Computed values

With r²SCAN, we obtain for IrAlO$_{4}$ (space group I4$_{1}$md) a lattice parameter a of 6.255 Å, a c of 5.965 Å, a density of 8.058 g cm⁻³ and a mean distance to the closest neighbouring atom of 1.885 Å.
As measured, InS (Pnnm) has a formation enthalpy of -138.1 kJ/mol (298.15 K). With r2SCAN+D3(BJ), we obtain for InS (space group P$\bar{6}$m2) a ΔE$_{f}$ of -0.76 eV atom⁻¹.
With GGA-PBEsol, we obtain for Cu$_{2}$ZnSiS$_{2}$Se$_{2}$ (space group Fmm2) a conduction-band effective mass of 0.14 m_0.
With TASK, we obtain for TeS$_{2}$ (space group P$\bar{3}$m1) ((0001) biaxial strain, ε$_{∥}$ = +3%, ε$_{⊥}$ = 0) a theoretical minimum direct band gap of 0.850 eV.